Calculated properties

- monoclinic Os2FeO6 in P2_1/c: PBE+U net magnetic moment μ 0.00 Bohr magnetons per atom
- monoclinic Sr4AlTaO8 in C2/m: DFT (PBEsol) (remark: doubtful: it includes the strain energy of another functional's geometry) ΔEf -3.08 eV per atom
- trigonal CrMoN2 in P-3m1, P-3m1 ordering, 12% unlike pairs: DFT (PBEsol) (remark: doubtful: it includes the strain energy of another functional's geometry) total energy with respect to the P3m1 configuration with 12% unlike-atom pairs 1.016 meV/atom
- Co in Fm-3m: WC net magnetic moment μ 1.61 Bohr magnetons per atom [experimental value: saturation moment per atom 1.753 μB (fcc, 0 K)]